Calculated properties

## tetragonal MnWCaP₂ (space group I-4m2, no. 119)
r2SCAN meta-GGA results
remark: doubtful: it relaxed to a cell whose proportions differ from the given one's by over 8%
mean density of states in a window of roughly ±0.2 eV centred on E_F: 0.527 states/eV per atom
electron spin polarization in an energy window around E_F: 2.51 %
maximum atom-resolved spin moment: 3.192 μ_B

## LaYFe2CSi2 (space group Cm), -1.2% uniaxial strain along [010]
r2SCAN+SOC results
mean density of states in a window of roughly ±0.2 eV centred on E_F: 0.415 states/eV per atom